r2SCAN meta-GGA predicts that a neutral Sn-on-Zn antisite (next to 2 Sn and 2 Zn) in tetragonal Sr2Zn5Sn3 intermetallic in P4mm (30-atom cell) has an electronic density of states near the Fermi level (within about 0.4 eV) of 0.236 states/eV per atom.
r2SCAN meta-GGA gives a Rh-on-Ag substitution in delafossite AgAlO2 in R-3m (1 in 7) a unit-cell edge length a of 2.870 angstrom, a cell parameter along the c axis of 18.32 angstrom, a doped-site bond distance d_avg, averaged over the 2 nearest neighbours of 2.075 angstrom and a per-atom volume change ΔV/V0 of -1.055 %.
PBEsol+DMFT predicts that Fe3IrSi4 in R3 has a max. long-lived d moment (PM state) of 0.481 Bohr magnetons and a maximum instantaneous local moment of a d shell of 1.673 Bohr magnetons.
DFT (PBEsol) predicts that orthorhombic Cs2Ni3S4 (cesium nickel sulfide) in Fmmm has an atomic volume of 23.5 Å³ per atom.
DFT (PBEsol) predicts that a neutral Ir vacancy (next to 4 Fe, 6 Ir and 2 Rh) in orthorhombic FeIr2Rh intermetallic in Pmm2 (32-atom cell, from the pure elements) (remark: not the ground state) has a formation energy E_f of 2.32 eV.
optB88-vdW gives a (11-20) slab of trigonal CsYCdBr6 (cesium yttrium cadmium bromide) in P312 (7.2 Å film) an E_vac − E_VBM of 6.90 eV.
HSEsol predicts that a Re-on-Mn substitution in tetragonal Hf2MnB2 (hafnium manganese boride) in P4/mbm (1 in 6) has an electronic density of states near the Fermi level (within about 0.4 eV) of 0.249 states/eV per atom.
DFT (PBEsol) gives a neutral Fe-on-Sn antisite in hexagonal Hf2Fe3Sn intermetallic in P6_3/mmc (36-atom cell) an electronic density of states near the Fermi level (within about 0.4 eV) of 0.743 states/eV per atom, a spin polarization near EF of -10.90 %, a net spin magnetization integrated over the cell of 26.21 Bohr magnetons and a largest local spin magnetic moment μ_spin of 1.925 Bohr magnetons.
r2SCAN meta-GGA gives the (101) surface of AuAgIn4 in P4/mmm (3.8 Å film) an electronic density of states near the Fermi level (within about 0.2 eV) of 0.395 states/eV per atom.
MS1 gives a neutral Al-on-Co antisite in Rh2CoAl4 in P4/mmm (28-atom cell) an electronic density of states near the Fermi level (within about 0.4 eV) of 0.321 states/eV per atom, a spin polarization near EF of 15.23 %, a net spin magnetization integrated over the cell of 1.585 Bohr magnetons and a largest local spin magnetic moment μ_spin of 1.020 Bohr magnetons.
r2SCAN meta-GGA gives cubic YLu3Ni16Cd4 intermetallic in P-43m an electronic density of states near the Fermi level (within about 0.4 eV) of 0.792 states/eV per atom and an alloy formation enthalpy from the F-43m parent compounds YNi4Cd and LuNi4Cd of 0.213 meV per atom.
r2SCAN meta-GGA predicts that a (11-20) slab of hexagonal Co3NiCu2 intermetallic in P-6m2 (6.2 Å film) has a mean NN distance of 2.384 angstrom, a vertical distance between the film's topmost and bottommost nuclei of 4.905 angstrom and a shortest interatomic distance of 2.339 angstrom.
DFT (PBEsol) gives Fe2P-type Pd2Si a bulk modulus of 204 GPa.
DFT (PBEsol) predicts that the (100) surface of Ta4Co5 in I4/mmm (4.0 Å film) has a theoretical band gap of 0.00 eV.
DFT (PBEsol) predicts that monoclinic ZnCd2Hg4STe6 in Cm has an atomic volume of 31.9 Å³ per atom.
HSE06 hybrid DFT predicts that a neutral Bi vacancy (site 1 of 3) in tetragonal Ba2YAg3Bi4 intermetallic in P-4m2 (30-atom cell) has an electronic density of states near the Fermi level (within about 0.4 eV) of 0.371 states/eV per atom.
r2SCAN meta-GGA gives a (010) slab of orthorhombic AuCu5 intermetallic in Cmmm (11.0 Å film) a surface formation energy of 1.82 J/m².
DFT (PBEsol) gives Y2Ag2ZrTiS8 in C2/m (remark: doubtful: the gap is so narrow that the bands may be inverted) a hole conductivity effective mass (directional harmonic mean) of 0.327 m0.
r2SCAN+rVV10 gives RuCo2CuAl4 in C2/m an electronic density of states near the Fermi level (within about 0.4 eV) of 0.348 states/eV per atom.
r2SCAN+SOC predicts that the (100) surface of Ti2PtSi2 in P4/mbm (6.2 Å film) (remark: doubtful: it includes the strain energy of another functional's geometry) has a surface formation energy of 2.09 J/m².
DFT (PBEsol) predicts that a sheet of BiSb3SeTe5 has a unit-cell edge length a of 4.229 angstrom, a b-axis lattice constant of 7.322 angstrom and a thickness between the outermost atoms of 7.443 angstrom.
r2SCAN meta-GGA predicts that trigonal RbGeO6I(11-20) surface in P312 (5.1 Å film) has a surface formation energy of 0.77 J/m².
r2SCAN+SOC gives a Sb-on-Ge substitution (next to 4 Ir and 2 Pt) in monoclinic Ir3PtGe4 (iridium platinum germanide) in Pm (1 in 16) an electronic density of states near the Fermi level (within about 0.4 eV) of 0.302 states/eV per atom.
PET-MAD-S 1.6 (machine-learned potential) predicts that the (10-11) surface of Pd3S2 in R32 (4.4 Å film) has a surface formation energy of 0.61 J/m².